Calculated properties

Calculations on ordered NaBeAs0.75P0.25 [I4mm, no. 107] with DFT (PBEsol) yield an average ε_∞ of 8.192 and a direction-averaged n(0) of 2.862.

With DFT (r2SCAN), we obtain for Ag2RuBr6 [Fm-3m, no. 225] (remark: not the ground state) a D_calc of 5.418 g cm⁻³, a mean NN distance of 2.689 Å, a unit cell dimension a of 9.920 Å and an Ag-site bond length averaged over the 12 nearest neighbours of 3.507 Å.

With DFT (LDA), we obtain for TaRu3Ge2 [P4/mmm, no. 123] (-0.8% uniaxial strain along [001]) a calculated E_g of 0.00 eV.

With DFT (r2SCAN), we obtain for Al4PAs2Sb [P-4m2] (remark: doubtful) an orientationally averaged effective hole mass (harmonic average) of 0.285 m_e.